At the r²SCAN level, Zr$_{6}$ON$_{2}$ in P4$_{2}$/mnm shows an atomic volume of 16.1 A^3/atom.